Simulation summary

amorphous organosilicate dielectric (SiCOH) averaging 0.33 methyl groups per silicon atom (simulated as Si30C10O55H30), one CO2 molecule, at the bottleneck of one simulation cell, centered 2.33 Å from the nearest atom of the unperturbed glass, shortest guest–host contact O···H 2.23 Å | transition-state theory on r2SCAN+rVV10 (remark: not checked against measurements; the glass is a bond-switching model; may hold only below about 10^5 Pa; uncertain by an order of magnitude or more; a real film may be far more permeable) | decimal logarithm of the permeability P (mol m⁻¹ s⁻¹ Pa⁻¹) of that simulation cell in the dilute-gas limit at 25 °C: -13.4
SiO2 (amorphous, ordinary density, from bond switching), one H2O molecule | transition-state theory on rev-vdW-DF2 on r2SCAN+rVV10 geometries (remark: not checked against measurements; the glass is a bond-switching model; uncertain by an order of magnitude or more; a real film may be far more permeable; in some cells a lower path may be missing) | dilute-gas permeability at 200 °C (log10 of the value in mol/(m s Pa), median of 5 cells): -18.7 | dilute-gas permeability at 400 °C (log10 of the value in mol/(m s Pa), median of 5 cells): -17.7 | dilute-gas permeability at 900 °C (log10 of the value in mol/(m s Pa), median of 5 cells): -16.5
porous organosilicate glass (SiCOH) with two methyl groups to three Si (modelled as Si27C18O45H54), one CO2 molecule | transition-state theory on PBE0-D3(BJ) on r2SCAN+rVV10 geometries (remark: not checked against measurements; the glass is a bond-switching model; uncertain by an order of magnitude or more; a real film may be far more permeable; in some cells the gas only turns or shifts at the saddle, or the top is approximate, as no saddle converged, or a lower path may be missing, or one of the path's saddles is unconfirmed, so the barrier may be too low) | dilute-gas permeability at 200 °C (log10 of the value in mol/(m s Pa), median of 5 cells): -12.0 | dilute-gas permeability at 400 °C (log10 of the value in mol/(m s Pa), median of 5 cells): -12.4
non-crystalline silicon oxycarbide containing 9 atom % C but no H (simulation cell Si42C10O64), one Kr atom, at the bottleneck of one simulation cell, within a ring of 10 Si, 1 C and 9 O, centered 2.31 Å from the nearest atom of the unperturbed glass, shortest contact Kr···O 2.62 Å | transition-state theory on r2SCAN+rVV10 (remark: not checked against measurements; the glass is a bond-switching model; uncertain by an order of magnitude or more; a real film may be far more permeable) | decimal logarithm of the permeability P (mol m⁻¹ s⁻¹ Pa⁻¹) of that simulation cell in the dilute-gas limit at 200 °C: -29.0 | decimal logarithm of the permeability P (mol m⁻¹ s⁻¹ Pa⁻¹) of that simulation cell in the dilute-gas limit at 400 °C: -24.6 | decimal logarithm of the permeability P (mol m⁻¹ s⁻¹ Pa⁻¹) of that simulation cell in the dilute-gas limit at 900 °C: -20.2
a-SiCN:H (21 at.% H, Si46N32C26H28), one H2O molecule | transition-state theory on PBE0-D3(BJ) on r2SCAN+rVV10 geometries (remark: not checked against measurements; the glass is a bond-switching model; for the intact gas, which may also react with the glass; may be too low, as a cell with no path isn't counted; uncertain by an order of magnitude or more; a real film may be far more permeable; in some cells a lower path may be missing) | dilute-gas permeability at 200 °C (log10 of the value in mol/(m s Pa), median of 4 cells): -25.8 | dilute-gas permeability at 400 °C (log10 of the value in mol/(m s Pa), median of 4 cells): -22.7
amorphous SiBCN containing 8 atomic percent hydrogen (modeled as Si28B24N54C8H10), one triplet O2 molecule | transition-state theory on r2SCAN on r2SCAN+rVV10 geometries (remark: not checked against measurements; the glass is a bond-switching model; the search can miss sites where the gas takes an electron or reacts; for the intact gas, which may also react with the glass; may be too low, as a cell with no path isn't counted; uncertain by an order of magnitude or more; a real film may be far more permeable; in some cells another electronic state may be lower, or the gas reacts beyond the saddle, or counted from a lower form of the glass, or the gas is partly an ion, which semilocal DFT favours, or some of the gas's spin passes to the glass) | dilute-gas permeability at 200 °C (log10 of the value in mol/(m s Pa), median of 4 cells): -29.9 | dilute-gas permeability at 400 °C (log10 of the value in mol/(m s Pa), median of 4 cells): -25.6
amorphous SiO2 with one OH group per six Si atoms (Si36O75H6 model), one Kr atom | transition-state theory on PBE0-D3(BJ) on r2SCAN+rVV10 geometries (remark: not checked against measurements; the glass is a bond-switching model; uncertain by an order of magnitude or more; a real film may be far more permeable) | dilute-gas permeability at 200 °C (log10 of the value in mol/(m s Pa), median of 5 cells): -29.7 | dilute-gas permeability at 400 °C (log10 of the value in mol/(m s Pa), median of 5 cells): -25.2
amorphous SiOCN with 11% H (modelled as Si40O40N18C10H14), one Xe atom | transition-state theory on r2SCAN+rVV10 (remark: not checked against measurements; the glass is a bond-switching model; uncertain by an order of magnitude or more; a real film may be far more permeable) | dilute-gas permeability at 200 °C (log10 of the value in mol/(m s Pa), median of 5 cells): -40.3 | dilute-gas permeability at 400 °C (log10 of the value in mol/(m s Pa), median of 5 cells): -32.7
CH2-bridged OSG (SiCOH) with CH2 at 25% of the bridging sites (modeled as Si32C16O48H32), one Ar atom | transition-state theory on PBE0-D3(BJ) on r2SCAN+rVV10 geometries (remark: not checked against measurements; the glass is a bond-switching model; uncertain by an order of magnitude or more; a real film may be far more permeable) | dilute-gas permeability at 200 °C (log10 of the value in mol/(m s Pa), median of 5 cells): -21.2 | dilute-gas permeability at 400 °C (log10 of the value in mol/(m s Pa), median of 5 cells): -18.9
Si44N62H26 model of a-SiN:H with 20% hydrogen content, one Xe atom | transition-state theory on rev-vdW-DF2 on r2SCAN+rVV10 geometries (remark: not checked against measurements; the glass is a bond-switching model; uncertain by an order of magnitude or more; a real film may be far more permeable) | dilute-gas permeability at 25 °C (log10 of the value in mol/(m s Pa), median of 5 cells): -110.4 | dilute-gas permeability at 200 °C (log10 of the value in mol/(m s Pa), median of 5 cells): -75.1 | dilute-gas permeability at 400 °C (log10 of the value in mol/(m s Pa), median of 5 cells): -57.1
amorphous C96H54 (a-C:H, [H] = 36 at.%), one CO2 molecule, one simulation cell's bottleneck, ring of 21 C atoms, centered 1.52 Å from the closest atom of the pristine glass, closest contact O···H = 1.83 Å | transition-state theory on r2SCAN+rVV10 (remark: not checked against measurements; the glass is a bond-switching model; for the intact gas, which may also react with the glass; uncertain by an order of magnitude or more; a real film may be far more permeable) | decimal logarithm of the permeability P (mol m⁻¹ s⁻¹ Pa⁻¹) of that simulation cell in the dilute-gas limit at 200 °C: -37.2 | decimal logarithm of the permeability P (mol m⁻¹ s⁻¹ Pa⁻¹) of that simulation cell in the dilute-gas limit at 400 °C: -30.7
amorphous sp²-bonded BN, one Kr atom | transition-state theory on r2SCAN+rVV10 (remark: not checked against measurements; the glass is a bond-switching model; uncertain by an order of magnitude or more; a real film may be far more permeable) | dilute-gas permeability at 25 °C (log10 of the value in mol/(m s Pa), median of 5 cells): -94.3 | dilute-gas permeability at 200 °C (log10 of the value in mol/(m s Pa), median of 5 cells): -64.8 | dilute-gas permeability at 400 °C (log10 of the value in mol/(m s Pa), median of 5 cells): -49.9
hydrogenated amorphous silicon carbide (SiC:H) with 42% H (modelled as Si40C44H60), one N2 molecule | transition-state theory on r2SCAN+rVV10 (remark: not checked against measurements; the glass is a bond-switching model; uncertain by an order of magnitude or more; a real film may be far more permeable; in some cells the top is approximate, as no saddle converged) | dilute-gas permeability at 25 °C (log10 of the value in mol/(m s Pa), median of 5 cells): -49.6 | dilute-gas permeability at 200 °C (log10 of the value in mol/(m s Pa), median of 5 cells): -37.0 | dilute-gas permeability at 400 °C (log10 of the value in mol/(m s Pa), median of 5 cells): -30.5
P-doped amorphous SiO2 (PSG) with eight Si atoms for every P atom (simulation cell Si32P4O74), one HF molecule | transition-state theory on r2SCAN+rVV10 (remark: not checked against measurements; the glass is a bond-switching model; may hold only below about 10^-1 Pa; uncertain by an order of magnitude or more; a real film may be far more permeable; in some cells a lower path may be missing) | dilute-gas permeability at 25 °C (log10 of the value in mol/(m s Pa), median of 5 cells): -13.8
a-SiCN:H (39 at.% H, Si36N22C28H54), one CO molecule, at the bottleneck of one simulation cell, centered 2.1 Å from the nearest atom of the unperturbed glass, shortest guest–host contact O···H 2.32 Å | transition-state theory on r2SCAN+rVV10 (remark: not checked against measurements; the glass is a bond-switching model; for the intact gas, which may also react with the glass; uncertain by an order of magnitude or more; a real film may be far more permeable) | decimal logarithm of the permeability P (mol m⁻¹ s⁻¹ Pa⁻¹) of that simulation cell in the dilute-gas limit at 25 °C: -16.5 | decimal logarithm of the permeability P (mol m⁻¹ s⁻¹ Pa⁻¹) of that simulation cell in the dilute-gas limit at 200 °C: -15.9 | decimal logarithm of the permeability P (mol m⁻¹ s⁻¹ Pa⁻¹) of that simulation cell in the dilute-gas limit at 400 °C: -15.4
Si28B6P4O75 glass (a borophosphosilicate with Si, B and P in the atomic proportions 14:3:2), one H2O molecule, at the diffusion bottleneck of one supercell, ring containing 8 Si, 2 B, 1 P and 11 O, centred 2.04 Å from the nearest atom of the undistorted network, closest approach H···O 1.58 Å | transition-state theory on r2SCAN+rVV10 (remark: not checked against measurements; the glass is a bond-switching model; a lower path may be missing; uncertain by an order of magnitude or more; a real film may be far more permeable) | decimal logarithm of the permeability P (mol m⁻¹ s⁻¹ Pa⁻¹) of that simulation cell in the dilute-gas limit at 200 °C: -18.5 | decimal logarithm of the permeability P (mol m⁻¹ s⁻¹ Pa⁻¹) of that simulation cell in the dilute-gas limit at 400 °C: -17.8 | decimal logarithm of the permeability P (mol m⁻¹ s⁻¹ Pa⁻¹) of that simulation cell in the dilute-gas limit at 900 °C: -16.8